- SrPd3H in P4mm, no. 99, element: H: r2SCAN meta-GGA average hydrogen binding energy Eb 0.53 eV atom⁻¹, volume change upon hydrogen uptake relative to the hydrogen-free structure 2.4 %, decomposition energy after full hydrogen extraction (negative if stable) 169 meV/atom, absolute H-induced volumetric strain relative to the emptied crystal 2.4 %, average binding energy Eb of hydrogen 0.53 eV
- CrO (chromium(II) oxide) in P4_2/mmc, no. 131: HSE06 hybrid DFT largest site-resolved magnetic moment 2.89 Bohr magnetons, μ_0M_s 0.00 T, E(lowest non-FM order) − E(FM) -309 meV per magnetic atom
- MnFeO2 in Pnma, no. 62: r2SCAN+U density ρ 4.83 g/cm³, energy relative to competing phases 48 meV/atom
- YIn3Cl6 in P2_1/c, no. 14: r2SCAN+rVV10 theoretical VBM–CBM gap 2.93 eV